First-principles data

HgC<sub>4</sub>N<sub>2</sub>H<sub>4</sub>Br<sub>2</sub> [C2/m], V<sub>C</sub><sup>0</sup> center, supercell of 26 atoms by HSE06+D3(BJ) -> computed widest gap near the Fermi level 1.935 eV, computed gap between filled and empty levels 1.935 eV, largest spin moment on one atom 0.749 μB
PdAu<sub>3</sub>Al [C2/m], (001) surface plane, t<sub>film</sub> = 18.4 Å by r²SCAN -> surface energy 1.28 J/m²
CaCr2HfO6 [R3], neutral O vacancy (4-fold site), 40-atom cell by r²SCAN -> mean outward shift of the defect site's first shell of neighbours -0.014 Å, largest shift of a host atom 0.129 Å
Pb<sub>3</sub>TeO<sub>4</sub>I<sub>2</sub> [Amm2], (010) surface plane, t<sub>film</sub> = 11.4 Å by r²SCAN -> electron affinity 4.23 eV
t-hafnium oxide, Co<sub>Hf</sub> center, Co doping level: 25% by HSE -> computed widest gap near the Fermi level 2.279 eV, computed gap between filled and empty levels 2.120 eV, net spin moment of the cell 5 μB, largest spin moment on one atom 3.288 μB; vs lab value: undoped HfO2 (amorphous): band gap = 5.7 eV (electron energy loss spectroscopy)
MnPt<sub>2</sub>Se<sub>6</sub> [C2/m], atomically thin sheet, 1-layer-thick film by PBEsol+U+SOC -> magnetic moment 0.33 μB per atom
NbRh<sub>2</sub>Cu [P4/mmm], Pd<sub>Cu</sub> center, 1/8 substitution by GGA-PBEsol -> substitution energy -0.46 eV
HfSnS4 [Pmc21], sheet, 1 layer by HSE06+D3 -> ionization energy 7.26 eV
MgCu2SiS2Se2 [Fmm2], (110) surface, 8.3 Å film by GGA-PBEsol -> electron affinity 4.54 eV
Mg2HgZnTe4 [P-4m2], Cd substituting for Zn, 1 in 4 by GGA-PBEsol -> computed widest gap near the Fermi level 0.969 eV, computed gap between filled and empty levels 0.969 eV
PdNi<sub>5</sub>Te<sub>4</sub>Se<sub>4</sub> [Imm2] by r²SCAN -> formation energy -0.29 eV per atom
Lu<sub>2</sub>S<sub>2</sub>Te [Immm], (010) surface plane, t<sub>film</sub> = 5.2 Å by PET-OMat-S (machine-learned potential) -> surface energy 0.32 J/m²